Calculated properties

According to r2SCAN+rVV10//rev-vdW-DF2, the reaction CH3CHNHCH3* → CH3CNHCH3* + H* on Ir(111) (remark: not checked against measurements) has a reaction energy for separately adsorbed reactants and products of -0.31 eV.
According to r2SCAN+rVV10//rev-vdW-DF2, the reaction Ru(CH2CHCH2)* + O* → Ru(CH2CCH2)* + OH* on Ru(0001) (remark: this method puts whole depositions too far uphill) has a reaction energy for separately adsorbed reactants and products of 0.59 eV.